{"formula": "Pb3MgCa4Ge4", "sg": "P-43m, No. 215", "xc": "r2SCAN meta-GGA", "remark": "doubtful: the cell and its end members may not have kept one structure", "energy of mixing from CaMgGe and CaPbGe in the F-43m structure [meV/atom]": 22.55}